PBEsol gives Ge4C (space group R-3m) a lattice constant a of 3.713 Å and a lattice constant c of 46.08 Å.
r²SCAN gives the point defect Pd_Cu in intermetallic Co₃Cu (space group P6̄m2) (Pd doping level: 25%) a lattice constant a of 2.504 Å, a lattice constant c of 16.50 Å, a mean distance from the doped site to its 12 nearest neighbours of 2.583 Å and a change in volume per atom of 2.492 %.